Calculated properties

At the GGA-PBE level, Ba₆SiGeO₁₀ (space group I4̄2m) (remark: doubtful) shows a hole conductivity effective mass (directional harmonic mean) of 1.204 m0.